Calculated properties

protoenstatite (MgSiO3), N-for-O substitution by r2SCAN, against HSE06's band edges → donor transition level below the conduction band minimum 5.76 eV, acceptor level above the VBM 2.73 eV, energy depth of the deepest N-related level 2.73 eV
β-Li3PO4, interstitial H by r2SCAN, against HSE06's band edges → donor transition level below the conduction band minimum 3.12 eV, acceptor level above the VBM 4.89 eV, ionisation energy of the defect's deepest level with respect to the closer band edge 3.12 eV, formation energy of interstitial H⁺ with the Fermi level at the valence band maximum (H2 gas reference) -1.62 eV